Computed values

a-SiO2 terminated by OH at an areal density of 4.1 nm⁻², band of the antisymmetric C-H stretch of CH3 bonded to C (4 modes per cell) at the reacting site after the step O-H* + SiMe3(NEt2) → O-SiMe2(NEt2)* + CH4, 1.5 nm² cell
functional: PBEsol
remark: one small patch, and a learned potential made the glass; the product may have lower forms
mean length of the stretching bonds: 1.102 Å